Calculated properties

rhombohedral Co₃Sn₂Zr₂ [R3m], (0001) facet, Zr-terminated, with Co and Sn beneath | r²SCAN | E_vac − EF: 2.9 eV
hexagonal Ca₂Ge₃Pd [P6/mmm], (11-20) facet, CaGe₂-terminated, with CaPdGe beneath | r²SCAN | E_vac − EF: 4.1 eV
cubic Bi₃La₄ [I-43d], (1 0 0) facet, terminated by 2 La, with 2 Bi beneath | r2SCAN+rVV10 | E_vac − EF: 2.9 eV
Ti2P [P-62m], (11-20) surface, ending in Ti over 3 P | r²SCAN | E_vac − EF: 3.9 eV
Sc2C [P-3m1], (0001) surface, ending in Sc over C | r²SCAN | E_vac − EF: 4.1 eV
BaPt3Au2 [P6/mmm], (10-10) surface, ending in BaPt over Au | r²SCAN | E_vac − EF: 3.0 eV
rhombohedral La₂Ni₃Ru [R-3m], (01-12) facet, La-terminated, with NiRu beneath | r²SCAN | E_vac − EF: 2.2 eV
orthorhombic AlCo₆Fe₅ [Immm], (0 0 1) facet, FeCo₂Al-terminated, with Fe₂Co₂ beneath | r²SCAN | E_vac − EF: 4.7 eV
orthorhombic Co₂FeGe₂ [Pmma], (1 0 1) facet, terminated by a half-occupied layer of Ge, with FeCo beneath | r²SCAN | E_vac − EF: 4.4 eV
tetragonal CoFeGa [I4mm], (1 0 1) facet, Co-terminated, with Ga beneath | r²SCAN | E_vac − EF: 4.1 eV
tetragonal HfSi₄TiZr₄ [P4/m], (1 0 0) facet, Si-terminated, with Zr, Zr, Si and Ti beneath | r²SCAN | E_vac − EF: 3.9 eV
cubic Laves phase GdRh₂, (3 1 1) facet, terminated by a half-occupied layer of Rh, with Gd beneath | r²SCAN | E_vac − EF: 3.8 eV
orthorhombic La₄PSe₃ [Cmmm], (0 1 0) facet, La-terminated, with 2 Se beneath | r2SCAN+rVV10 | E_vac − EF: 2.4 eV
Sc5AsSe4 [Immm], (001) surface, ending in ScSe over ScSe | r²SCAN | E_vac − EF: 3.1 eV
CaPt2Ge2 [P4/nmm], (100) surface, ending in CaPt2Ge2 over CaPt2Ge2 | r²SCAN | E_vac − EF: 4.0 eV
L12 Rh₃Zr, (1 1 1) facet, Rh3Zr-terminated, with Rh3Zr beneath | r²SCAN | E_vac − EF: 4.4 eV
orthorhombic Al₂CoY [Cmcm], (0 0 1) facet, Al-terminated, with YCo beneath | r²SCAN | E_vac − EF: 4.0 eV
C40 Si₂W, (10-11) facet, terminated by a half-occupied layer of Si, with Si beneath | r²SCAN | E_vac − EF: 4.8 eV [lab value: Si2W (I4/mmm): work function 4.62 eV]
Li3HoSb2 [P-3m1], (01-11) surface, ending in Li over Sb | r²SCAN | E_vac − EF: 3.8 eV
tetragonal B₂Mg₂Rh₅Ti [P4/mbm], (1 0 0) facet, B-terminated, with Rh beneath | r²SCAN | E_vac − EF: 4.9 eV
orthorhombic AlPdPt₂ [Fmmm], (0 0 1) facet, PtAl-terminated, with PtPd beneath | r²SCAN | E_vac − EF: 5.0 eV
stannite CdCu₂GeTe₄, (1 1 0) facet, Te-terminated, with 2 Cu beneath | r2SCAN+rVV10 | E_vac − EF: 5.3 eV
tetragonal LaPt₂Si₂ [P4/nmm], (1 0 1) facet, terminated by 2 La, with PtSi beneath | r²SCAN | E_vac − EF: 2.0 eV
orthorhombic Tb₃Tl₅ [Cmcm], (1 1 1) facet, Tb-terminated, with Tb and 2 Tl beneath | r²SCAN | E_vac − EF: 3.5 eV
tetragonal Cu₂Sb₂Sr [P4/nmm], (1 0 0) facet, Cu2Sb2Sr-terminated, with Cu2Sb2Sr beneath | r²SCAN | E_vac − EF: 4.1 eV
rhombohedral S₉Sb₈ [R-3m], (0001) facet, S-terminated, with Sb, S, Sb, S, S, Sb, S, Sb, S and S beneath | r2SCAN+rVV10 | E_vac − EF: 5.3 eV
monoclinic Ge₄PtRh₃ [Pm], (0 0 1) facet, Ge-terminated, with Rh beneath | r²SCAN | E_vac − EF: 4.7 eV
orthorhombic BMnW [Pnma], (2 1 0) facet, B-terminated, with W beneath | r²SCAN | E_vac − EF: 4.8 eV
tetragonal Hf₂NbSb [P4/mmm], (1 0 1) facet, Hf-terminated, with Sb beneath | r²SCAN | E_vac − EF: 3.3 eV
trigonal IrO₆SrTe [P312], (10-10) facet, Te-terminated, with 2 O beneath | r²SCAN | E_vac − EF: 4.9 eV
tetragonal GeNi₃ [I4/mmm], (1 0 1) facet, terminated by a half-occupied layer of Ge, with Ni beneath | r²SCAN | E_vac − EF: 4.8 eV
orthorhombic GdO₃Ti, (1 0 0) facet, terminated by 2 O, with Gd beneath | r²SCAN | E_vac − EF: 3.0 eV